Crystal & Symmetry & Case & Functional & Maximum local spin moment [μB] \\
\hline
CuZn2As2O8 & P-1, triclinic & - & PBE+D3(BJ) & 0.704 \\
beta-silicon carbide & - & In_Si, sublattice concentration 1/27 & DFT (r2SCAN) & 0.088 \\
NiFe & P-6m2, hexagonal & (11-20)-oriented surface, thickness t = 4.9 Å & DFT (PBEsol) & 2.933 \\
trirutile cobalt tantalate & - & - & DFT (r2SCAN) & 2.688 \\